adsorbate-free Co (0001) facet, surface Co atom (bonded to 9 Co, and to C of the adsorbate; 0.1 Å above the adsorbate-free surface's top heavy atom; one of 6 alike) beside reacted InMe3 (split into CH3In (on Co) and 2 × CH3 (on Co)), surface coverage 1.19 nm⁻² by r2SCAN+rVV10 (remark: other products may be lower) => shortest bond length Co-Co 2.43 Å, longest bond length Co-Co 2.48 Å, bond length Co-C (to the adsorbate) 2.16 Å